First-principles data

[DFT-r2SCAN] monoclinic Au6RhZr2 (space group C2/m, #12), (001) slab, 18.7 Å slab: workfunction = 4.69 eV
[BEEF-vdW] cubic Ga6NiLa2 (space group Fm-3m, #225), (111) slab, 10.2 Å slab: workfunction = 3.94 eV
[rev-vdW-DF2] tetragonal Ga2AuRhSr (space group P4/nmm, #129), (110) slab, 4.4 Å slab: workfunction = 3.99 eV
[rMS-RPBEl] orthorhombic ScYGe2 (space group Pmc21, #26), (010) slab, 16.7 Å slab: workfunction = 3.31 eV
[PBEsol+D3(BJ)] orthorhombic AgAu5 (space group Cmmm, #65), (010) slab, 12.4 Å slab: workfunction = 4.92 eV
[DFT-r2SCAN] orthorhombic AlPdY, (001) slab, 3.8 Å slab: workfunction = 2.82 eV
[HSE12] hexagonal AlLa6Sb2 (space group P-62m, #189), (10-10) slab, 7.3 Å slab: workfunction = 2.60 eV
[HISS] tetragonal gadolinium ditelluride (space group P4/nmm, #129), (100) slab, 6.6 Å slab: workfunction = 4.50 eV
[HSEsol] tetragonal TaTi8 (space group I4/mmm, #139), (110) slab, 18.4 Å slab: workfunction = 3.96 eV
[DFT-r2SCAN] trigonal Al2Cu3Ag (space group P3m1, #156), (11-20) slab, 8.2 Å slab: workfunction = 4.44 eV
[r2SCAN+D3(BJ)] rhombohedral Ir2RuY4 (space group R-3m, #166), (0001) slab, 15.5 Å slab: workfunction = 2.76 eV
[r2SCAN+SOC] monoclinic AlPt5 (space group C2/m, #12), (100) slab, 5.7 Å slab: workfunction = 5.36 eV
[r2SCAN+rVV10] rhombohedral Mn3VTe8 (space group R-3m, #166), nanosheet, 2 ML: workfunction = 5.07 eV
[DFT-r2SCAN] tetragonal Ca4Sb2N (space group I4/mmm, #139), (100) slab, 11.8 Å slab: workfunction = 3.76 eV
[r2SCAN+SOC] Ba5Ag (space group P4/mmm), (110) surface, 5.9 Å film: workfunction = 2.25 eV
[HSE12] PbPtHf, (110) surface slab, approximately 11 Å thick, with Ge on the outermost Pb sites: workfunction = 3.99 eV
[DFT-PBEsol] rhombohedral ordered Ca2AgIn0.5Ga0.5 (space group R-3m, #166), (11-20) slab, 7.8 Å slab: workfunction = 3.35 eV
[DFT (LDA)] monoclinic SnTiSe2Te2 (space group P2/m, #10), nanosheet, 2 ML: workfunction = 5.56 eV
[DFT-HSE06] tetragonal Ga6Y (space group P4/nbm, #125), (101) slab, 11.6 Å slab: workfunction = 4.04 eV
[BEEF-vdW] tetragonal AlTi5Sb2 (space group I4/mcm, #140), (101) slab, 9.2 Å slab: workfunction = 4.03 eV
[DFT-HSE06] tetragonal Ga5FeRu4 (space group P4/mmm, #123), (110) slab, 6.3 Å slab (remark: doubtful): workfunction = 4.76 eV
[DFT-r2SCAN] rhombohedral Al4Pt2Ti (space group R-3m, #166), (10-11) slab, 10.9 Å slab: workfunction = 4.48 eV
[DFT-r2SCAN] Ti2NbPt3 (space group Imma), (001) surface, 17.7 Å film: workfunction = 4.34 eV
[DFT-r2SCAN] orthorhombic In5Hf6Sb (space group Cmmm, #65), (010) slab, 6.6 Å slab: workfunction = 4.04 eV
[BLYP] TiAg, (101) film, about 14 Å thick, with Au for the outermost Ag: workfunction = 3.76 eV
[DFT-PBEsol] hexagonal RuScSi, (10-10) slab, 17.8 Å slab: workfunction = 3.98 eV
[DFT-PBEsol] Pt3Ag (space group R-3m), (11-20) surface, 4.1 Å film: workfunction = 5.13 eV
[rVV10] trigonal Ga2CrS4 (space group P-3m1, #164), nanosheet, layer count 1: workfunction = 3.89 eV
[r2SCAN+SOC] hexagonal AlRuZr (space group P-62m, #189), (10-10) slab, 21.0 Å slab: workfunction = 3.90 eV
[MS0] hexagonal AlAgZr (space group P63/mmc, #194), (11-20) slab, 4.5 Å slab: workfunction = 4.25 eV
[HISS] orthorhombic ordered CoTeCl0.5Br0.5 (space group Pmm2, #25), nanosheet, layer count 1 (remark: doubtful: this k-mesh is coarse for a metal): workfunction = 7.14 eV
[DFT-r2SCAN] orthorhombic Sc5SbSe4 (space group Immm, #71), (100) slab, 11.0 Å slab: workfunction = 3.28 eV